[optB88-vdW on rev-vdW-DF2 geometries] unmodified molybdenum (110), ordered monolayer of the amine C18H39N (R-NH2 → RNH2*, R = octadecyl) (remark: this kind of calculation missed its lab check): packing density with the lowest energy per molecule (out of 3.58, 4.09 and 4.77) = 3.58 molecules/nm²
[transition-state theory on PBEsol with r²SCAN+rVV10's prefactor] lone Co atom adsorbed on Cu(100) with both in-plane lattice constants expanded by 3% (remark: not checked against measurements; the prefactor is assumed, and may be tenfold off): rate per path of exchange with a surface atom (25 °C) = 29000 s⁻¹, rate per path of exchange with a surface atom (100 °C) = 1.3e+06 s⁻¹, rate per path of exchange with a surface atom (250 °C) = 9.1e+07 s⁻¹, rate per path of exchange with a surface atom (400 °C) = 9.8e+08 s⁻¹
[DD-PBE0 on HSE06 geometries] diamond cubic silicon (Fd3̄m, no. 227), Ir_Si center, charge 0, spin 1/2, about C3v symmetry, nucleus: Si with 4 Si at 2.36 Å, 7.79 Å from the atom with the most spin, mean of 3 alike: net spin on the atom (in its Voronoi cell) = 0.008 electrons
[r²SCAN+rVV10 on rescaled rev-vdW-DF2 geometries] substitutional F impurity at a lattice site 2.2 Å beneath the (111) surface of Ir (remark: the same calculation in rev-vdW-DF2 missed its lab check on pure metals): substitution energy (F taken from gaseous HF minus ½ H2, Ir returned to solid Ir) = 4.09 eV, segregation energy (from the like site 4.4 Å deep, negative if this site is favored) = -0.54 eV